formula	method	remark	result
Ba3P14(010) (P21/c) on top of ZnO(10-10) (P63mc)	r2SCAN+rVV10	-	W_sep 0.711 J m⁻²; shortest interfacial contact distance 1.65 Å; interface dipole barrier 0.551 eV
Ag(111) (Fm-3m) on top of CuS(0001) (P63/mmc)	r2SCAN+rVV10	-	W_sep 1.39 J m⁻²; shortest interfacial contact distance 2.60 Å
SiO2(0001) (quartz type) covered by Mo(110)	r2SCAN+rVV10	this method failed a lab check: a work of adhesion's change between two substrates	W_sep 0.310 J m⁻²; work of adhesion Wad (at most 2γ_metal) 0.312 J m⁻²; contact angle 155 deg
VN(100) (Fm-3m) on top of Cu(100) (Fm-3m), lattice match 2	r2SCAN+rVV10	-	W_sep 1.78 J m⁻²; shortest interfacial contact distance 2.05 Å; contact potential Vc -0.761 eV